orthorhombic Na3 Nb2 O9 Ta1 (Amm2) by DFT (r2SCAN) => computed minimum direct band gap 2.960 eV
monoclinic Br1 Cu3 I2 (Cc) by vdW-DF => bulk modulus B0 38 GPa
orthorhombic B2 N3 Sc1 (Fmm2) by r2SCAN+rVV10 => average volume per atom 10 Å³ per atom
trigonal Cs1 F6 Hf1 Rb1 (P3m1), uniaxial [11-20] strain of +3%, laterally clamped by MACE-MPA-0 (machine-learned potential) => strain energy 1.603 meV atom⁻¹, uniaxial tensile stress (negative in compression) 0.809 GPa
monoclinic Co2 Ni1 Pd3 Si3 (Pm) by DFT-LDA (remark: doubtful: it includes the strain energy of another functional's geometry) => enthalpy of formation -0.6 eV per atom
rhombohedral ordered Ga0.5Al1.5O3 (R32), 38% unlike-species pairs, R32 ordering by DFT-LDA (remark: doubtful: it includes the strain energy of another functional's geometry) => total energy with respect to the R3-ordered phase 0.719 meV atom⁻¹
cubic ordered Cd0.75Zn0.25S (P-43m) by Stillinger-Weber (force field) => average volume per atom 24 Å³ per atom
monoclinic Fe1 Mo1 P1 Pb1 (Pm) by revPBE => electronic density of states near the Fermi level (within about 0.2 eV) 0.533 states/eV per atom, spin polarization ratio near the Fermi energy -30.70 %, maximum local spin moment 1.137 μ_B
tetragonal Th2 Tl1 (I4/mcm) by r2SCAN+D3(BJ)-ATM => average volume per atom 31 Å³ per atom
rhombohedral I1 Mg1 N1 Zn1 (R3m), at p = 4 GPa by DFT (PBE) => a-axis length 3.472 angstrom, c 19.01 angstrom, D_calc 5.788 g/cm^3, mean nearest-neighbour (NN) spacing 2.386 angstrom, shortest center-to-vertex distance in the Zn coordination polyhedron 2.174 angstrom, longest Zn–neighbour distance in the first coordination sphere 2.174 angstrom
rhombohedral Ge1 N8 Si3 Sn1 Zr1 (R3m), uniaxial strain ε = +2.4% along [0001] by PBE0@PBE => computed energy gap 2.6 eV
TiSiC2 (P63mc), on the lattice of HfSiC2 by DFT (PBEsol) (remark: without LO-TO splitting) => maximum zone-center phonon frequency (no LO-TO splitting) 683 cm-1